Simulation summary

Task: estimate the vdW-DF3-opt1 result for Zn substituting for Mo (site 1 of 2) in MoN in P63/mmc (1 in 16) (remark: doubtful: it includes the strain energy of another functional's geometry).
Answer: substitution energy 1.6 eV